Simulation summary

[PO₄]3− in water, tetrahedral geometry, singlet state
functional: ωB97M-V/SMD//B3LYP-D4 with no outer waters
intrinsic atomic orbital charge on P: 2.13 e
mean intrinsic atomic orbital charge per oxo ligand: -1.28 e